Formula	Space group	System	Functional	Density of states N(E) averaged over approximately EF ± 0.2 eV [states/eV per atom]	avg. Fermi velocity vF [10⁵ m/s]
TiS2	R-3m	at 4 GPa	BEEF-vdW	0.159	2.989